First-principles data

When CPbSnTa (P3m1, No. 156) is calculated with GGA-PBEsol (remark: doubtful: it includes the strain energy of another functional's geometry), the energy of formation is 1.22 eV/atom.
When NaLaZr2O6 (Fm-3m) is calculated with rSCAN, the energy of formation is -3.39 eV/atom.
When CuInSe2 (P3m1) is calculated with PET-MAD-S 1.6 (machine-learned potential), the energy of formation is -0.49 eV/atom. In the lab, CuInSe2 (I-42d) shows a formation enthalpy of -200 kJ/mol.
When RuCuAl6 (P-6m2) is calculated with DFT-LDA, the energy of formation is -0.26 eV/atom.
We ran PET-OMat-S (machine-learned potential) on CrN2Nb (Pmm2, No. 25) and found that its energy of formation is -0.75 eV/atom.
When GePb2Si (C2/m, No. 12) is calculated with PET-OMAD-S (machine-learned potential), the energy of formation is 0.30 eV/atom.
We ran PET-MAD-S 1.6 (machine-learned potential) on Si2Sn (Cm, No. 8) and found that its energy of formation is 0.13 eV/atom.
We ran LAK on C2Ge2Si3Sn (Cm, No. 8) (remark: doubtful: it includes the strain energy of another functional's geometry) and found that its energy of formation is 0.46 eV/atom.
When H2InKSe2 (Pm, No. 6) is calculated with GGA-PBE (remark: doubtful: it includes the strain energy of another functional's geometry), the energy of formation is -0.35 eV/atom.
We ran SCAN on MoReS2Se2 (P3m1, No. 156) (remark: doubtful: it includes the strain energy of another functional's geometry) and found that its energy of formation is -0.48 eV/atom.
We ran DFT-LDA on InAl2BSb4 (R3m) and found that its energy of formation is 0.17 eV/atom.
When Br4K6O (R-3c, No. 167) is calculated with AM05 (remark: doubtful: it includes the strain energy of another functional's geometry), the energy of formation is -1.74 eV/atom.
We ran GGA-PBE on BaCaZr2O6 (Cmmm) and found that its energy of formation is -3.26 eV/atom.
We ran rVV10 on a 2D form of NbPdSe6Ta (remark: doubtful: it includes the strain energy of another functional's geometry) and found that its energy of formation is -0.45 eV/atom.
We ran WC on HfO6Zr2 (P-3m1, No. 164) (remark: doubtful: it includes the strain energy of another functional's geometry) and found that its energy of formation is -3.61 eV/atom.
When As3In4P (R3m, No. 160) is calculated with optB88-vdW (remark: doubtful: it includes the strain energy of another functional's geometry), the energy of formation is -0.21 eV/atom.